Calculated properties

An O atom (neighbours Ga at 1.87 Å (which has 4 O), Ga at 1.91 Å (4 O), Ga at 2.01 Å (5 O), Zn at 2.37 Å (4 O); 2.94 Å from the defect) at an O vacancy (charge 0; the missing O was bonded to 1 Ga and 2 Zn; nearest metals Ga at 1.5 Å, Zn at 1.5 Å, Zn at 1.9 Å, Ga at 3.0 Å and Zn at 3.3 Å) in amorphous Ga-Zn oxide (Ga:Zn = 1:2) (1 eV broadening, energy scale calibrated to ZnO's measured peak) was studied in r2SCAN with half a core hole (remark: not checked against measurements; a learned potential made the glass), where its O K-edge absorption cross section at the 1st of 3 peaks equals 1.39 Mb, its maximum cross-section σ_max of O K-edge absorption peak 2 of 3 equals 1.09 Mb and its maximum cross-section of the 3rd of 3 peaks in the O K-edge absorption spectrum equals 0.68 Mb.

Within r2SCAN with half a core hole, an O atom (neighbours Ga at 1.88 Å (which has 5 O), Ga at 1.88 Å (4 O), Ga at 2.06 Å (5 O)) in amorphous ternary oxide containing indium and gallium in a mole ratio of 1 to 5 (defect-free, melt-quenched sample 5, broadened by 1 eV, energy scale aligned to the experimental peak of ZnO) (remark: not checked against measurements; a learned potential made the glass) is found to have an O K-edge absorption cross section at the 1st of 3 peaks of 1.28 Mb, a maximum cross-section σ_max of O K-edge absorption peak 2 of 3 of 1.15 Mb and a maximum cross-section of the 3rd of 3 peaks in the O K-edge absorption spectrum of 0.65 Mb.

An O atom (of a hydroxyl; neighbours Zn at 2.05 Å (which has 5 O), Zn at 2.08 Å (5 O), In at 2.34 Å (5 O); H at 0.973 Å; 0.97 Å from the defect) at interstitial H (charge +1; as a hydroxyl; nearest metals Zn at 2.5 Å, Zn at 2.6 Å, In at 2.7 Å, Zn at 2.9 Å and Zn at 3.0 Å) in amorphous InGaZnO4 quenched at 3 K/ps (spectrum broadened by 1 eV, photon energies calibrated using the experimental ZnO peak) was studied in r2SCAN with half a core hole (remark: not checked against measurements; a learned potential made the glass), where its O K-edge absorption cross section at the 1st of 2 peaks equals 1.32 Mb and its maximum cross-section σ_max of O K-edge absorption peak 2 of 2 equals 0.58 Mb.

An O atom (neighbours In at 2.09 Å (which has 5 O), In at 2.09 Å (5 O), Zn at 2.17 Å (5 O), In at 2.39 Å (7 O)) in amorphous InGaZnO_x (In/Ga/Zn molar ratio 3/2/1) (defect-free, melt-quenched sample 6, broadened by 1 eV, energy scale aligned to the experimental peak of ZnO) was studied in r2SCAN with a full core hole (remark: not checked against measurements; a learned potential made the glass), where its O K-edge absorption cross section at the 1st of 5 peaks equals 1.09 Mb, its maximum cross-section σ_max of O K-edge absorption peak 2 of 5 equals 0.79 Mb, its maximum cross-section of the 3rd of 5 peaks in the O K-edge absorption spectrum equals 0.51 Mb, its peak absorption cross section σ_peak at the oxygen K edge (4th peak out of 5) equals 0.52 Mb and its peak absorption cross section σ_peak at the oxygen K edge (5th peak out of 5) equals 0.47 Mb.

Within r2SCAN with a full core hole, an O atom (neighbours Zn at 1.92 Å (which has 4 O), Ga at 2.07 Å (5 O), Zn at 2.24 Å (5 O), In at 2.30 Å (5 O), In at 2.34 Å (5 O); 2.88 Å from the defect) at an O vacancy (charge +2; the missing O was bonded to 3 In and 1 Zn; nearest metals In at 2.3 Å, In at 2.3 Å, In at 2.4 Å, Zn at 2.8 Å and Zn at 3.3 Å) in amorphous InGaZnO_x (In/Ga/Zn molar ratio 2/1/3) (spectrum broadened by 1 eV, photon energies calibrated using the experimental ZnO peak) (remark: not checked against measurements; a learned potential made the glass) is found to have an O K-edge absorption cross section at the 1st of 4 peaks of 0.99 Mb, a maximum cross-section σ_max of O K-edge absorption peak 2 of 4 of 0.88 Mb, a maximum cross-section of the 3rd of 4 peaks in the O K-edge absorption spectrum of 0.73 Mb and a peak absorption cross section σ_peak at the oxygen K edge (4th peak out of 4) of 0.35 Mb.

Within LAK with a full core hole on r2SCAN geometries, an O atom (neighbours Ga at 1.85 Å (which has 4 O), Zn at 2.00 Å (3 O), In at 2.05 Å (5 O), Zn at 2.42 Å (6 O); 2.78 Å from the defect) at an O vacancy (charge 0; the missing O was bonded to 1 In and 2 Zn; nearest metals Zn at 1.7 Å, Zn at 1.8 Å, In at 1.8 Å, In at 3.2 Å and Ga at 3.5 Å) in amorphous InGaZnO_x (In/Ga/Zn molar ratio 3/1/2) (spectrum broadened by 1 eV, photon energies calibrated using the experimental ZnO peak) (remark: not checked against measurements; a learned potential made the glass) is found to have an O K-edge absorption cross section at the 1st of 5 peaks of 1.07 Mb, a maximum cross-section σ_max of O K-edge absorption peak 2 of 5 of 0.93 Mb, a maximum cross-section of the 3rd of 5 peaks in the O K-edge absorption spectrum of 0.61 Mb, a peak absorption cross section σ_peak at the oxygen K edge (4th peak out of 5) of 0.62 Mb and a peak absorption cross section σ_peak at the oxygen K edge (5th peak out of 5) of 0.35 Mb.

An O atom (of a hydroxyl; neighbours Ga at 1.91 Å (which has 5 O), Ga at 1.91 Å (6 O); H at 0.971 Å; 0.97 Å from the defect) at interstitial H (charge +1; as a hydroxyl; nearest metals Ga at 2.3 Å, Ga at 2.4 Å, Ga at 2.7 Å, Ga at 2.9 Å and Ga at 3.1 Å) in amorphous ternary oxide containing gallium and zinc in a mole ratio of 5 to 1 (spectrum broadened by 1 eV, photon energies calibrated using the experimental ZnO peak) was studied in r2SCAN with a full core hole (remark: not checked against measurements; a learned potential made the glass), where its O K-edge absorption cross section at the 1st of 2 peaks equals 1.75 Mb and its maximum cross-section σ_max of O K-edge absorption peak 2 of 2 equals 1.06 Mb.

Within r2SCAN with a full core hole, an O atom (neighbours Ga at 1.94 Å (which has 5 O), Ga at 2.07 Å (5 O), In at 2.08 Å (5 O), In at 2.36 Å (6 O)) in amorphous ternary oxide containing indium and gallium in a mole ratio of 2 to 1 (defect-free, melt-quenched sample 4, broadened by 1 eV, energy scale aligned to the experimental peak of ZnO) (remark: not checked against measurements; a learned potential made the glass) is found to have an O K-edge absorption cross section at the 1st of 3 peaks of 0.97 Mb, a maximum cross-section σ_max of O K-edge absorption peak 2 of 3 of 0.65 Mb and a maximum cross-section of the 3rd of 3 peaks in the O K-edge absorption spectrum of 0.86 Mb.

An O atom (neighbours Ga at 1.83 Å (which has 5 O), Ga at 1.90 Å (5 O), In at 2.23 Å (6 O)) in amorphous ternary oxide containing indium and gallium in a mole ratio of 1 to 2 (defect-free, melt-quenched sample 8, broadened by 1 eV, energy scale aligned to the experimental peak of ZnO) was studied in r2SCAN with half a core hole (remark: not checked against measurements; a learned potential made the glass), where its O K-edge absorption cross section at the 1st of 3 peaks equals 0.81 Mb, its maximum cross-section σ_max of O K-edge absorption peak 2 of 3 equals 1.04 Mb and its maximum cross-section of the 3rd of 3 peaks in the O K-edge absorption spectrum equals 1.31 Mb.

Within r2SCAN with a full core hole, an O atom (neighbours In at 2.08 Å (which has 5 O), In at 2.18 Å (5 O), In at 2.24 Å (6 O), In at 2.53 Å (6 O); 1.98 Å from the defect) at an O vacancy (charge +2; the missing O was bonded to 3 In; nearest metals In at 2.0 Å, In at 2.0 Å, In at 2.2 Å, In at 3.4 Å and In at 3.4 Å) in amorphous ternary oxide containing indium and zinc in a mole ratio of 2 to 1 (spectrum broadened by 1 eV, photon energies calibrated using the experimental ZnO peak) (remark: not checked against measurements; a learned potential made the glass) is found to have an O K-edge absorption cross section at the 1st of 4 peaks of 1.10 Mb, a maximum cross-section σ_max of O K-edge absorption peak 2 of 4 of 0.86 Mb, a maximum cross-section of the 3rd of 4 peaks in the O K-edge absorption spectrum of 0.47 Mb and a peak absorption cross section σ_peak at the oxygen K edge (4th peak out of 4) of 0.42 Mb.

An O atom (neighbours Ga at 1.86 Å (which has 4 O), Ga at 1.87 Å (4 O), Zn at 1.96 Å (4 O)) in amorphous ternary oxide containing gallium and zinc in a mole ratio of 1 to 1 (defect-free, melt-quenched sample 1, broadened by 1 eV, energy scale aligned to the experimental peak of ZnO) was studied in r2SCAN with half a core hole (remark: not checked against measurements; a learned potential made the glass), where its cross-section at the top of the only O K-edge NEXAFS peak equals 1.33 Mb.

Within LAK with a full core hole on r2SCAN geometries, an O atom (neighbours In at 2.14 Å (which has 6 O), In at 2.14 Å (5 O), Zn at 2.15 Å (5 O), In at 2.25 Å (6 O)) in amorphous In-Zn oxide (In:Zn = 5:1) (defect-free, quenched sample 6, 1 eV broadening, energy scale calibrated to ZnO's measured peak) (remark: not checked against measurements; a learned potential made the glass) is found to have an O K-edge absorption cross section at the 1st of 3 peaks of 0.92 Mb, a maximum cross-section σ_max of O K-edge absorption peak 2 of 3 of 0.75 Mb and a maximum cross-section of the 3rd of 3 peaks in the O K-edge absorption spectrum of 0.33 Mb.

Within r2SCAN with half a core hole, an O atom (neighbours In at 2.01 Å (which has 4 O), In at 2.07 Å (6 O), In at 2.10 Å (6 O)) in amorphous ternary oxide containing indium and zinc in a mole ratio of 1 to 1 (defect-free, melt-quenched sample 7, broadened by 1 eV, energy scale aligned to the experimental peak of ZnO) (remark: not checked against measurements; a learned potential made the glass) is found to have an O K-edge absorption cross section at the 1st of 4 peaks of 0.94 Mb, a maximum cross-section σ_max of O K-edge absorption peak 2 of 4 of 0.80 Mb, a maximum cross-section of the 3rd of 4 peaks in the O K-edge absorption spectrum of 0.90 Mb and a peak absorption cross section σ_peak at the oxygen K edge (4th peak out of 4) of 0.45 Mb.

An O atom (of a hydroxyl; neighbours Zn at 1.96 Å (which has 4 O), In at 2.03 Å (4 O); H at 0.993 Å; 0.99 Å from the defect) at interstitial H (charge +1; as a hydroxyl; nearest metals Zn at 2.5 Å, Ga at 2.7 Å, In at 2.8 Å, Zn at 3.0 Å and Zn at 3.1 Å) in amorphous InGaZnO_x (In/Ga/Zn molar ratio 1/3/6) (spectrum broadened by 1 eV, photon energies calibrated using the experimental ZnO peak) was studied in r2SCAN with half a core hole (remark: not checked against measurements; a learned potential made the glass), where its O K-edge absorption cross section at the 1st of 4 peaks equals 0.63 Mb, its maximum cross-section σ_max of O K-edge absorption peak 2 of 4 equals 0.94 Mb, its maximum cross-section of the 3rd of 4 peaks in the O K-edge absorption spectrum equals 1.54 Mb and its peak absorption cross section σ_peak at the oxygen K edge (4th peak out of 4) equals 0.66 Mb.

An O atom (neighbours Zn at 1.92 Å (which has 4 O), Zn at 1.97 Å (4 O), Zn at 2.01 Å (4 O), In at 2.29 Å (6 O)) in amorphous InGaZnO_x (In/Ga/Zn molar ratio 1/1/2) (defect-free, melt-quenched sample 6, broadened by 1 eV, energy scale aligned to the experimental peak of ZnO) was studied in r2SCAN with a full core hole (remark: not checked against measurements; a learned potential made the glass), where its O K-edge absorption cross section at the 1st of 3 peaks equals 1.07 Mb, its maximum cross-section σ_max of O K-edge absorption peak 2 of 3 equals 0.69 Mb and its maximum cross-section of the 3rd of 3 peaks in the O K-edge absorption spectrum equals 0.50 Mb.

An O atom (neighbours Ga at 1.88 Å (which has 5 O), Ga at 1.88 Å (4 O), In at 2.15 Å (6 O), Zn at 2.33 Å (5 O)) in amorphous InGaZnO_x (In/Ga/Zn molar ratio 2/3/1) (defect-free, melt-quenched sample 6, broadened by 1 eV, energy scale aligned to the experimental peak of ZnO) was studied in r2SCAN with a full core hole (remark: not checked against measurements; a learned potential made the glass), where its O K-edge absorption cross section at the 1st of 2 peaks equals 1.91 Mb and its maximum cross-section σ_max of O K-edge absorption peak 2 of 2 equals 0.79 Mb.